Cd1 Hg1 Se2 (P-4m2, tetragonal) by WC -> Debye temperature from elastic constants 145.1 K
Al1 As2 Ga1 In2 N2 (P2, monoclinic) by MACE-MPA-0 (machine-learned potential) -> formation enthalpy -0.18 eV per atom
Co1 Ni1 Si4 (Pmmn, orthorhombic), neutral Co self-interstitial (Co_i), relative to the pure elements, supercell of 24 atoms by PBE (remark: doubtful: it includes the strain energy of another functional's geometry) -> formation energy E_f 0.46 eV
Mn1 O3 Ru1 (R3c, rhombohedral) by HSE06 (remark: doubtful) -> highest spin moment of any atom 4.007 μB
Al1 As1 Ga3 N3 (Pm, monoclinic) by PET-OMAD-S (machine-learned potential) -> formation enthalpy -0.46 eV per atom
lanthanum yttrium oxide (LaYO3) (P3m1, trigonal), (11-20) slab, slab thickness = 5.7 Å by PBE -> E_vac − E_CBM 1.41 eV
SnCdSeTe (R3m), Ga substituting for Sn, 1 in 7 by LDA (remark: doubtful) -> density of electronic states g(E) within roughly 0.4 eV on either side of the Fermi level 0.231 states/eV per atom
cubic CsO4Cl, (001) slab, slab thickness = 12.1 Å by r2SCAN -> avg. NN distance rNN 1.756 angstrom, film thickness measured between the outermost atomic centers 9.590 angstrom, shortest interatomic distance d_min 1.445 angstrom
hcp cadmium, (0001) slab, slab thickness = 22.6 Å by PBEsol -> density of electronic states g(E) within roughly 0.2 eV on either side of the Fermi level 0.213 states/eV per atom
Ge7 Sn1 (P-43m, cubic) by PBE -> speed of sound (longitudinal, polycrystalline) 4.532 km s⁻¹, vt (polycrystal) 2.729 km s⁻¹, Debye temperature from elastic constants 305.6 K
As4 Nb1 Ta1 (Cm, monoclinic) by MACE-MPA-0 (machine-learned potential) -> lowest optical phonon frequency at Γ (imaginary shown as negative) 118.4 cm^-1
tetragonal rutile vanadium dioxide, (001) slab, slab thickness = 7.0 Å by PBEsol -> density of electronic states g(E) within roughly 0.2 eV on either side of the Fermi level 0.476 states/eV per atom, spin polarization ratio near the Fermi energy 80.20 %, highest spin moment of any atom 0.913 μB
Sc2 Se2 Te1 (R-3m, rhombohedral) by rVV10 -> formation enthalpy -1.46 eV per atom
Ca1 Li2, thin (10-10)-oriented layer, roughly 11 Å in thickness, outermost Ca sites occupied by Ba by PBEsol -> avg. NN distance rNN 3.139 angstrom, thickness d from the bottommost to the topmost atom 9.596 angstrom, first-neighbor distance from a substitutional site to the film's host atoms 3.587 angstrom
Al1 B1 N2 (P3m1, trigonal), neutral N vacancy (V_N) (next to 1 Al and 3 B), 36-atom simulation cell by PBEsol -> average outward movement of the atoms coordinating the defect site 0.093 angstrom, maximum change in position of a host atom 0.389 angstrom
Pb4 S1 Se3 (Pm-3m, cubic) by PET-OMAD-S (machine-learned potential) -> frequency of the highest optical mode at Γ in the computed cell 83.22 cm^-1